| Formula | Space group | System | Functional | Remark | Result |
|---|---|---|---|---|---|
| outward hopping of O atoms at the TiSi(210) surface with Si/Ti termination | - | axes b < c < a, the most weakly bound atom of an adsorbed layer of 10.3 O atoms/nm² (10 per cell), with the others left on the surface, from its most stable site 2.15 to 4.3 Å deep to that up to 2.15 Å deep | r²SCAN+rVV10 + harmonic transition-state theory on rescaled rev-vdW-DF2 geometries and vibrations | not checked against measurements | decadic logarithm of the 200 °C rate coefficient in s⁻¹ 6.4; decadic logarithm of the 300 °C rate coefficient in s⁻¹ 7.5; decadic logarithm of the 400 °C rate coefficient in s⁻¹ 8.3 |
| clean Mo(110) | - | band of the rock of CH3 bonded to three Mo (mixed with the Mo-C stretch of CH3 bonded to three Mo; the lower in wavenumber of 2 such; one mode per cell) at the reacting site after the step InMe3 → InMe2* + Me*, 1.1 nm² cell | GGA-PBEsol | not checked against measurements; the product may have lower forms | infrared intensity per cell for polarization perpendicular to the surface 0.1 km/mol |
| splitting of CH3N(CH3)CH2CH2NCH2* into CH3N(CH3)CH2CH2N* + CH2* on the mixed cobalt/silicon-terminated CoSi2(110) surface | - | - | harmonic transition-state theory on r²SCAN+rVV10//rev-vdW-DF2 | the same calculation in rev-vdW-DF2 missed its lab check on barriers | log₁₀ of the forward rate constant k_f (s⁻¹) at 200 °C 5.6; log₁₀ of the forward rate constant k_f (s⁻¹) at 300 °C 6.9; log₁₀ of the forward rate constant k_f (s⁻¹) at 400 °C 7.8; log10 of the backward rate constant in site⁻¹ s⁻¹ at 300 °C and unit coverages -2.2; reactive sticking coefficient at 300 °C (log10) 0.0 |
| breaking of the silicon-silicon bond in Si(SiH3)(OH)2-SiH3 (a molecular model of silicon) by the F⁻ ion in water | - | 6 further explicit waters, etchant at 1 mol/L, associative path | ωB97M-V/SMD//B3LYP-D4 | this method missed its lab check | overall free-energy barrier ΔG‡ (25 °C, largest climb from the reactants or any earlier minimum) 34.4 kJ mol⁻¹; log10 of the Eyring rate constant per bond (s⁻¹) at 25 °C and 1 M etchant 6.8; common logarithm of the per-bond second-order rate constant k_2 in L mol⁻¹ s⁻¹ (Eyring theory, 25 °C, infinite dilution) 6.8 |
| Si2N2O | Cmc21 | Al on Si's site next to B on Si's site, charge -1, spin 1/2, about C1 symmetry, nucleus: Al with 1 O at 1.71 Å and 3 N at 1.80 to 1.90 Å, part of the defect, 1.9 Å from the atom with the most spin | DD-PBE0 on HSE06 geometries | - | Voronoi spin population of the atom 0.001 electrons |
| an intermediate of the gas-phase ligand exchange Ni(CH2CHCH2)Cp + Al(C2H5)3 → Ni(C2H5)Cp + Al(CH2CHCH2)(C2H5)2 | - | singlet, with both the old and the new bonds | ωB97X-D3(BJ) | - | Al-C internuclear distance for the bond formed in going from reactants to products 2.01 Å; Mayer bond order of the Al–C bond formed in the reaction 0.94 |
| W substituting for Si at the coincidence interface of Si-terminated CoSi2(111) with two sheets of graphene | - | one solute atom per 1.10 nm², matched at 3:7 surface cells, rotated by 10.9°, graphene strained by 0.1% and 0.1% | r²SCAN+rVV10 | not checked against measurements; an idealized interface, with no sites tried inside the graphene | E_seg at the most stable segregation site, relative to a substitutional site in bulk CoSi2 (negative if bound) -0.26 eV |
| cubic Y2O3 | Ia-3 | Fe on Y's site, on the 8a site with 6 O neighbours at a mean 2.28 Å | r²SCAN with HSE06 band edges | this method missed its lab check on levels | zero-phonon line energy E_ZPL for capture of a hole by the defect with charge -1 3.64 eV; reorganization energy for hole capture by the q = -1 defect 1.19 eV; average phonon energy for hole capture in charge state -1 51 meV; lower-bound estimate of the Huang–Rhys parameter S for hole trapping in charge state -1 23.3; classical hole capture barrier (q = -1) 1.25 eV; FWHM at 300 K of the luminescence from hole capture by a centre of charge -1 0.67 eV |
| non-crystalline LaAlO3 | - | reaction La-O + HCl → La-Cl + H-O of one molecule with one La-O bond, lowest found in a search over such bonds | PBE0-D3(BJ) on r²SCAN+rVV10 geometries | the same calculation in r2SCAN+rVV10 missed its lab check on reaction energies; a learned potential made the glass; the search is unsure in glasses with a metal | net reaction energy E_rxn (reference: molecule in vacuum and empty glass matrix, negative values favorable) -1.75 eV |
| polar o-ZrO2 co-doped on the cation sublattice with Mg (6.25%) and W (6.25%) | - | stress-free, one quasi-random Zr28Mg2W2O64 cell, uniform polarization reversal with oxygen crossing the cation planes, through Pbcm | r²SCAN+rVV10 | - | mean distance moved by the anions relative to the cations 0.717 Å; effective charge of an anion over its travel -2.00 e |
| (110) ZnF2 | - | reaction Zn(N2H4)* + 2 F* → Zn vacancy + ZnF2(N2H4)(g) at a top Zn atom (originally bonded to 5 F), 1.65 nm² cell | ωB97M-V//r²SCAN+rVV10 | not checked against measurements | energy to desorb the etch product 5.06 eV |
| hydroxylated monoclinic ZrO2 (-111) facet with 4.5 μ-OH groups per nm² | - | O atom (bonded to C, and to Zr of the surface; accepting an H bond from O) of intact adsorbed CF3COOH, coverage 0.75 per nm² | r²SCAN+rVV10 | at best metastable, as a reacted form is lower; a bond of the surface opens | interatomic distance between bonded O and C atoms 1.34 Å; d(O–Zr_surf) 2.14 Å; length of the hydrogen bond accepted from oxygen, measured between H and the acceptor 1.98 Å; perpendicular height above the outermost heavy atom of the adsorbate-free substrate 0.6 Å |
| Cu diffusion along the Σ19 (331)[1-10] symmetric tilt grain boundary in fcc Al | - | - | r²SCAN | this method missed its lab check | energy of the segregated solute minus that at its most stable site in bulk Al -0.34 eV |
| IrO2 | P4_2/mnm | tantalum interstitial | r²SCAN | - | QTAIM atomic charge q(Ta) 2.50 e; Ta site moment, m(Ta) 0 μB; relaxation volume ΔV_rel 14.7 Å³; shortest Ta-O interatomic distance 2.04 Å; shortest Ta-Ir interatomic distance 2.50 Å |
| β-Ga2O3 | C2/m | Br on O's site, charge +2, spin 1/2, on the O site with 3 Ga at a mean 1.91 Å, about C1 symmetry, nucleus: Ga with 5 O at 1.90 to 2.05 Å and 1 Br at 2.64 Å, 4.91 Å from the atom with the most spin | HSE | this charge is never the stable one | e²qQ/h for ⁶⁹Ga 16.9 MHz; η 0.62; Voronoi spin population of the atom 0.013 electrons; integrated s spin density inside the atomic PAW sphere -0.001 electrons; spin-up minus spin-down p occupation in the atom's PAW sphere 0.002 electrons; d-orbital spin population in the atom's PAW sphere 0.005 electrons |
| alpha-Al2O3 | R-3c | C on Al's site next to F on O's site, charge +1, spin 1/2, about C1 symmetry, nucleus: F with 3 Al at 1.85 to 2.11 Å, part of the defect, 2.97 Å from the atom with the most spin | r²SCAN on HSE06 geometries | - | Voronoi spin population of the atom 0.001 electrons |
| 3C-SiC | - | zinc dopant on a silicon site, 3C polytype, charge -1, spin 1/2, about C3v symmetry, nucleus: C with 4 Si at 1.88 to 1.90 Å, 2.93 Å from the atom with the most spin, mean of 3 alike | r²SCAN on HSE06 geometries | - | Voronoi spin population of the atom 0.046 electrons |
| AlN | - | technetium dopant on an aluminum site, charge +1, spin 1/2, about Cs symmetry, nucleus: N with 3 Al at 1.90 to 1.92 Å and 1 Tc at 1.96 Å, 1.96 Å from the atom with the most spin, mean of 2 alike | r²SCAN on HSE06 geometries | in a test radical the isotropic part was over 25% off the all-electron value | isotropic ¹⁴N hfcc -0.41 MHz; ¹⁴N dipolar HFCC A_dip (A∥ = A_iso + 2A_dip) 1.84 MHz |
| β-Si3N4 | - | rhodium interstitial, charge +2, spin 1/2, about Ci symmetry, nucleus: Si with 4 N at 1.72 to 1.76 Å, 3.5 Å from the atom with the most spin, mean of 2 alike | r²SCAN on HSE06 geometries | the isotropic part lacks core polarization | ²⁹Si a_iso 3.89 MHz; anisotropic ²⁹Si hyperfine constant b (A∥ = a + 2b) -0.36 MHz |
| RuO2 | P42/mnm | B migration by the interstitial mechanism | r²SCAN+rVV10 on rescaled r²SCAN geometries | not checked against measurements; run without spin, though r2SCAN would give the crystal moments | activation barrier for 3D migration neglecting zero-point vibrational energy 2.50 eV; activation energy for three-dimensional migration including r2SCAN zero-point energy 2.45 eV |
| m-phase ZrO2 (P21/c) containing strontium at 6.25% and tantalum at 12.5% of all cations | - | stress-free, one quasi-random Zr26Ta4Sr2O64 cell | r²SCAN+rVV10 | not checked against measurements | one third of the trace of the optical dielectric tensor 4.91 |
| the reaction Co(tmeda)(CH3)Cl* + H* → Co(tmeda)Cl* + CH4* on Al/Co-terminated CoAl(110) | - | tmeda: tetramethylethylenediamine | r²SCAN+rVV10//rev-vdW-DF2 | this method puts whole depositions too far uphill; the energy of spin polarization is rev-vdW-DF2's; the slab's lower magnetic state isn't used | ΔE of reaction with adsorbates at infinite separation -0.07 eV |
| elementary step CH3OH* → CH3* + OH* over Ru(10-15) at a PhEt precoverage of 1.8 per nm² | - | 1.69 nm² cell, PhEt: ethylbenzene | RPBE//rev-vdW-DF2 | the clean surface was searched harder than the layer; only an estimate, as no saddle converged; the clean surface's cell may differ in width | difference in gas-referenced transition-state energy between the covered and clean surfaces (covered − clean) 0.59 eV |
| polar o-Hf0.5Zr0.5O2 co-doped on the cation sublattice with Sc (12.5%) and W (6.25%) | - | stress-free, one quasi-random Hf13Zr13Sc4W2O64 cell, uniform polarization reversal through the tetragonal structure | r²SCAN | the same calculation in r2SCAN+rVV10 missed its lab check; the tetragonal structure is distorted; real films switch at far lower fields | E_c,int from the path's maximum slope, forward direction 11.9 MV/cm; backward-switching intrinsic E_c, from the steepest gradient of the energy–polarization path 9.4 MV/cm |